mBJ gives α-oxygen (O) a maximum atom-resolved spin moment of 0.891 μ_B. M05 gives Sr2NiO4 (space group Fd-3m) a maximum atom-resolved spin moment of 2.029 μ_B. PBEsol+U predicts that In2MnZnF6 (space group Fm-3m) (ε_[110] = -1%, uniaxial) has a maximum atom-resolved spin moment of 4.236 μ_B, a strain energy of 0.318 meV per atom and a stress along the uniaxial loading direction (positive for tension) of -0.610 GPa. PBEsol predicts that Mg2Mn3S2Te3 (space group R3m) has a maximum atom-resolved spin moment of 4.328 μ_B. rVV10 gives MnNiGe (space group P63/mmc) (UUDD spin arrangement) a maximum atom-resolved spin moment of 2.873 μ_B and an E − E(FM start) of 16.09 meV per Mn atom. LDA predicts that BaCu3O4 (space group Cmmm) (+2.25% uniaxial strain along [001]) (remark: doubtful) has a maximum atom-resolved spin moment of 0.000 μ_B. rev-vdW-DF2 predicts that TiVPtS6 (space group Cm) has a maximum atom-resolved spin moment of 0.930 μ_B. HSE06 gives InSnCrCl6 (space group P3) (+3% shear strain between [1-100] and [11-20]) a maximum atom-resolved spin moment of 2.839 μ_B. r2SCAN+rVV10 gives Ba2CrNbO6 (space group Fm-3m) (under uniaxial strain of +1.6% in the [111] direction, other dimensions fixed) (remark: not the ground state) a maximum atom-resolved spin moment of 2.768 μ_B. r2SCAN predicts that Sr2CuSeO6 (space group I4/m) (at the lattice parameters of Sr2CuTeO6) has a maximum atom-resolved spin moment of 0.614 μ_B. HSE06 gives LuVO3 (space group Pnma) (under 15 GPa) a maximum atom-resolved spin moment of 1.839 μ_B. When LuVO3 (distorted perovskite, Pnma) at ambient pressure is measured, the ordered moment is 1.18 μB (for V, 4.2 K, neutron diffraction). r2SCAN predicts that Ba2MnTaO6 (space group I4/mmm) has a maximum atom-resolved spin moment of 3.730 μ_B. r2SCAN gives CrNi6As (space group P4/mmm) (on the lattice of CrNi6Sb) a maximum atom-resolved spin moment of 3.069 μ_B. r2SCANh predicts that Na2MnF6 (space group P-31m) (FM state) has a maximum atom-resolved spin moment of 2.620 μ_B. HSE06 predicts that MnHgF2 (space group C2/m) (+3% biaxial strain parallel to (001), zero out-of-plane strain) has a maximum atom-resolved spin moment of 4.652 μ_B. PBE+U predicts that LiCaFe2F7 (space group Imma) has a maximum atom-resolved spin moment of 3.790 μ_B.